When CuSnBi (R-3m, no. 166) (at 1.5 GPa) is calculated with SevenNet-l3i5 (machine-learned potential), the average volume per atom is 24.3 Å³/atom. We ran MS1 on Rb3TaTe4 (I-43m) (+3.6% biaxial strain in the (001) plane) and found that its average volume per atom is 48.1 Å³/atom. When Nb3Si5C6Ge2 (P3m1, no. 156) is calculated with HSE06, the electronic DOS in a window of about ±0.4 eV centered on the Fermi energy is 0.239 states/eV per atom. We ran TASK on SrIr2O6 (P-31m, no. 162) and found that its electronic DOS in a window of about ±0.2 eV centered on the Fermi energy is 0.491 states/eV per atom, its spin polarization ratio near the Fermi energy is 50.38 % and its maximum atom-resolved spin moment is 0.597 μ_B. When SrCd5P4 (P-3m1, no. 164) is calculated with MACE-MPA-0 (machine-learned potential), the heat of formation is -0.29 eV/atom. When BaSrZr2O6 (Pmm2) is calculated with r2SCAN, the average volume per atom is 14.6 Å³/atom. When Cr2AgSe4 (Fd-3m, no. 227) (spins tetrahedral) is calculated with PBEsol, the net magnetization is 0.00 μ_B/atom. When HfFeIr6 (Fm-3m, no. 225) (on the lattice of HfTaIr6) is calculated with r2SCAN, the average nearest-neighbour interatomic distance is 2.773 Å and the average distance from the Fe site to its 12 nearest neighbors is 2.773 Å.